Calculated properties

At the HSE06 hybrid DFT level, Ag3SbS4 in Pmn21 shows a calculated band gap of 1.2 eV. According to r²SCAN+rVV10, LaAsO4 in I41/a has a calculated band gap of 5.0 eV. According to HSE06 hybrid DFT, Ba2LaNbO6 in C2/m has a calculated band gap of 4.6 eV. At the HSE06 hybrid DFT level, Mg3Ru2O9 in P-1 shows a calculated band gap of 1.7 eV. According to HSE06 hybrid DFT, murdochite-type Ni6MnO8 has a calculated band gap of 3.4 eV. At the HSE06+D3 level, Ag2ZnSiTe4 in I-4 shows a calculated band gap of 1.7 eV. According to r2SCAN meta-GGA, ordered BeGeSb1.5P0.5 in C2 has a calculated band gap of 0.3 eV. According to HSE06 hybrid DFT, CdSnSbP in I212121 has a calculated band gap of 0.4 eV.